First-principles data

formula	case	method	remark	result
reduced-density amorphous InGaZnO4 (ρ = 4.75 g cm⁻³)	O atom (bonded to 3 In; 3.41 Å from the defect) at an O vacancy (charge +2; the missing O was bonded to 1 In, 1 Ga and 1 Zn; nearest metals Ga at 2.1 Å, In at 2.5 Å, Zn at 2.5 Å, In at 3.3 Å and Ga at 3.4 Å)	DFT (r2SCAN)	not checked against measurements; a learned potential made the glass; without the cell's charged background, about 0.2 eV higher per unit of positive charge; with the core hole its sign may differ	ΔE_B(O 1s, initial state) with respect to the pristine-film O average 0.69 eV; O 1s binding energy shift in the initial-state approximation, relative to the same atom without the defect 0.42 eV
amorphous In-Zn mixed oxide with a molar In-to-Zn ratio of 1:5	O atom (bonded to 1 In and 3 Zn; 3.28 Å from the defect) at an O vacancy (charge 0; the missing O was bonded to 3 In; nearest metals In at 1.8 Å, In at 1.9 Å, In at 2.3 Å, Zn at 3.1 Å and Zn at 3.2 Å)	DFT (r2SCAN)	not checked against measurements; a learned potential made the glass; with the core hole its sign may differ	ΔE_B(O 1s, initial state) with respect to the pristine-film O average 0.23 eV; O 1s binding energy shift in the initial-state approximation, relative to the same atom without the defect 0.02 eV
a-InGaZnO (In:Ga:Zn = 1:2:1)	O atom (bonded to 3 Ga; 2.93 Å from the defect) at interstitial H (charge +1; as a hydroxyl; nearest metals Ga at 2.4 Å, In at 2.6 Å, In at 2.7 Å, In at 2.9 Å and In at 3.0 Å)	DFT (r2SCAN)	not checked against measurements; a learned potential made the glass; without the cell's charged background, about 0.2 eV higher per unit of positive charge; with the core hole its sign may differ	ΔE_B(O 1s, initial state) with respect to the pristine-film O average 0.40 eV; O 1s binding energy shift in the initial-state approximation, relative to the same atom without the defect 0.38 eV
a-InGaZnO (In:Ga:Zn = 5:1:3)	O atom (neighbours Zn at 1.89 Å (which has 4 O), Zn at 1.98 Å (4 O), In at 2.08 Å (6 O), In at 2.32 Å (6 O)), pristine, quenched model 3	DFT (r2SCAN)	not checked against measurements; a learned potential made the glass	ΔE_B(O 1s, initial state) with respect to the pristine-film O average -0.19 eV
amorphous In-Ga-Zn oxide (In:Ga:Zn = 1:1:2)	O atom (bonded to 2 In and 2 Zn; 3.20 Å from the defect) at interstitial H (charge +1; as a hydroxyl; nearest metals Zn at 2.2 Å, Zn at 2.5 Å, In at 2.6 Å, In at 2.8 Å and In at 2.8 Å)	DFT (r2SCAN)	not checked against measurements; a learned potential made the glass; without the cell's charged background, about 0.2 eV higher per unit of positive charge; with the core hole its sign may differ	ΔE_B(O 1s, initial state) with respect to the pristine-film O average -0.20 eV; O 1s binding energy shift in the initial-state approximation, relative to the same atom without the defect 0.11 eV
a-InGaZnO (In:Ga:Zn = 4:2:3)	O atom (bonded to 2 In and 1 Ga; 2.91 Å from the defect) at interstitial H (charge -1; as a hydroxyl; nearest metals Zn at 2.4 Å, Zn at 2.6 Å, Ga at 2.7 Å, In at 2.8 Å and In at 2.8 Å)	DFT (r2SCAN)	not checked against measurements; a learned potential made the glass; metals trap two of the electrons, and in HSE06 such forms are almost never as stable as charge +1; without the cell's charged background, about 0.2 eV higher per unit of positive charge; with the core hole its sign may differ	ΔE_B(O 1s, initial state) with respect to the pristine-film O average -0.54 eV; O 1s binding energy shift in the initial-state approximation, relative to the same atom without the defect -0.24 eV
amorphous Ga2O3	O atom (bonded to 3 Ga; 3.12 Å from the defect) at an O vacancy holding one H (charge +1; as H on metal; the missing O was bonded to 4 Ga; nearest metals Ga at 1.8 Å, Ga at 2.1 Å, Ga at 2.2 Å, Ga at 2.3 Å and Ga at 3.4 Å)	DFT (r2SCAN)	not checked against measurements; a learned potential made the glass; without the cell's charged background, about 0.2 eV higher per unit of positive charge; with the core hole its sign may differ	ΔE_B(O 1s, initial state) with respect to the pristine-film O average 0.25 eV; O 1s binding energy shift in the initial-state approximation, relative to the same atom without the defect 0.20 eV
amorphous In-Ga mixed oxide with a molar In-to-Ga ratio of 3:1	O atom (bonded to 3 In and 1 Ga; 3.30 Å from the defect) at an O vacancy (charge +2; the missing O was bonded to 3 In; nearest metals In at 2.3 Å, In at 2.4 Å, In at 2.5 Å, In at 2.8 Å and Ga at 3.7 Å)	DFT (r2SCAN)	not checked against measurements; a learned potential made the glass; without the cell's charged background, about 0.2 eV higher per unit of positive charge; with the core hole its sign may differ	ΔE_B(O 1s, initial state) with respect to the pristine-film O average 0.22 eV; O 1s binding energy shift in the initial-state approximation, relative to the same atom without the defect 0.21 eV